Simulation summary

ZrSi5N8 [#82], neutral point defect V_N (next to 3 Si), 28-atom cell by PBEsol => theoretical largest spacing between adjacent energy levels near the Fermi level 1.200 eV, theoretical ε(lowest unoccupied) − ε(highest occupied) 0.177 eV
SrCuNiAs2 [I-4m2] by PET-OMat-S (machine-learned potential) (remark: without LO-TO splitting) => highest-frequency Γ mode without LO–TO splitting 214 1/cm